Calculated properties

Within r²SCAN ΔSCF on r²SCAN+rVV10 geometries, a Cl atom (bonded to Al; accepting an H bond from O) of intact adsorbed AlCl on hydroxylated α-cristobalite SiO$_{2}$(101) (single silanols, 4.9 OH/nm²) (coverage 0.61 per nm²) (remark: not checked against measurements; at best metastable, as a reacted form is lower) is found to have a core-level Cl 2p3/2 binding-energy shift (relative to Cl bonded to Al in gaseous aluminium monochloride) of -1.33 eV, an initial-state part of the Cl 2p3/2 shift (relative to Cl bonded to Al in gaseous aluminium monochloride) of -0.49 eV and a final-state (screening) part of the Cl 2p3/2 shift (relative to Cl bonded to Al in gaseous aluminium monochloride) of -0.84 eV.
Within r²SCAN ΔSCF on r²SCAN+rVV10 geometries, a Cl atom (in ClMoO2; bonded to Mo) of the adsorbed product of the step Si-H* + MoO2Cl2 → Si-MoO2Cl* + HCl on H-capped Si(110) with H bonded 1:1 to the top-layer Si atoms (coverage 0.80 per nm²) (remark: not checked against measurements; the product may have lower forms; less sure, as electrons probably drifted into a level that the hole pulls down) is found to have a Cl 2p3/2 binding energy shift relative to Cl bonded to Mo in gas-phase MoO$_{2}$Cl$_{2}$ of -2.58 eV and a Cl 2p3/2 final-state shift (screening part only) vs. Mo-bonded Cl in MoO$_{2}$Cl$_{2}$(g) of -1.88 eV.
Within r²SCAN ΔSCF on r²SCAN+rVV10 geometries, a Cl atom (in Cl2Si; bonded to Si) of reacted Si2Cl6 (split into ClSi (on Ru), 3 × Cl (on Ru) and Cl2Si (on Ru)) on uncovered (0001) face of ruthenium (coverage 0.99 per nm²) (remark: not checked against measurements; other products may be lower) is found to have a Cl 2p3/2 binding energy shift relative to Cl bonded to Si in gas-phase Si$_{2}$Cl$_{6}$ (work function of the adsorbate-free surface added) of -2.35 eV, an initial-state contribution to the Cl 2p3/2 core-level shift relative to Cl bonded to Si in gas-phase Si$_{2}$Cl$_{6}$, with the work function of the adsorbate-free surface added of -0.22 eV and a final-state contribution to the Cl 2p3/2 core-level shift relative to Cl bonded to Si in gas-phase Si$_{2}$Cl$_{6}$, with the work function of the adsorbate-free surface added of -2.13 eV.
Within r²SCAN ΔSCF on r²SCAN+rVV10 geometries, a Cl atom (in Cl2Si; bonded to Si) of reacted Si2Cl6 (split into Cl2Si (on Ir), Cl3Si (on Ir) and Cl (on Ir)) on uncovered (111) face of iridium (coverage 0.98 per nm²) (remark: not checked against measurements; other products may be lower) is found to have a Cl 2p3/2 binding energy shift relative to Cl bonded to Si in gas-phase Si$_{2}$Cl$_{6}$ (work function of the adsorbate-free surface added) of -2.07 eV, an initial-state contribution to the Cl 2p3/2 core-level shift relative to Cl bonded to Si in gas-phase Si$_{2}$Cl$_{6}$, with the work function of the adsorbate-free surface added of 0.08 eV and a final-state contribution to the Cl 2p3/2 core-level shift relative to Cl bonded to Si in gas-phase Si$_{2}$Cl$_{6}$, with the work function of the adsorbate-free surface added of -2.15 eV.
Within PBEsol ΔSCF on r²SCAN+rVV10 geometries, a Cl atom (bonded to Ti, and to Hf of the surface; one of 3 alike) of intact adsorbed TiCl4 on bare monoclinic HfO2(-111) (coverage 0.76 per nm²) (remark: not checked against measurements) is found to have a Cl 2p3/2 binding energy shift relative to Cl bonded to Ti in gas-phase TiCl$_{4}$ of -1.78 eV.
A Cl atom (in Cl5Si2; bonded to Si; accepting an H bond from O; Cl-Si 2.19 Å; one of 3 alike) of the adsorbed product of the step O-H* + Si2Cl6 → O-Si(SiCl3)Cl2* + HCl (SiCl3 = trichlorosilyl) on hydroxylated α-Al$_{2}$O$_{3}$(0001) (15.3 bridging OH/nm²) (coverage 0.73 per nm²) was studied in PBEsol ΔSCF on r²SCAN+rVV10 geometries (remark: not checked against measurements; the product may have lower forms), where its Cl 2p3/2 binding energy shift relative to Cl bonded to Si in gas-phase Si$_{2}$Cl$_{6}$ equals -3.92 eV.
Within PBEsol ΔSCF on r²SCAN+rVV10 geometries, a Cl atom (bonded to Si; Cl-Si 2.14 Å; one of 2 alike) of intact adsorbed SiHCl3 on amorphous InGaZnO4 with 6.9 OH per nm² (coverage 0.86 per nm²) (remark: not checked against measurements; one small patch, and a learned potential made the glass; the surface is metastable, as it has a lower form; at best metastable, as a reacted form is lower; a bond of the surface opens) is found to have a Cl 2p3/2 binding energy shift relative to Cl bonded to Si in gas-phase SiHCl$_{3}$ of -2.71 eV.
Within r²SCAN ΔSCF on r²SCAN+rVV10 geometries, a Cl atom (in Cl5Si2; bonded to Si; one of 5 alike) of reacted Si2Cl6 (split into Cl5Si2 (on Co) and Cl (on Co and Si)) on adsorbate-free CoSi$_{2}$(111) cut to expose an intact Si-Co-Si sandwich layer (coverage 0.91 per nm²) (remark: not checked against measurements; other products may be lower; a charge-transfer final state, so the main line may lie higher) is found to have a Cl 2p3/2 binding energy shift relative to Cl bonded to Si in gas-phase Si$_{2}$Cl$_{6}$ (work function of the adsorbate-free surface added) of -2.08 eV and a final-state contribution to the Cl 2p3/2 core-level shift relative to Cl bonded to Si in gas-phase Si$_{2}$Cl$_{6}$, with the work function of the adsorbate-free surface added of -1.47 eV.